{"compound": "CdPO3", "space_group": "#146", "method": "PBE+D3", "heat of formation [eV per atom]": -1.50}
{"compound": "PdTiSi2", "space_group": "#11", "method": "PBEsol", "shortest interatomic distance [angstrom]": 2.327}